First-principles data

| Crystal | Space group | System | Theory | Remark | (2+/0) defect level above the top of the valence band [eV] | (2+/0) defect level below the bottom of the conduction band [eV] |
|---|---|---|---|---|---|---|
| BaCuSF | P4/nmm, no. 129 | v_S | r2SCAN with HSE06 band edges | further charges may be stable | 0.79 | 1.98 |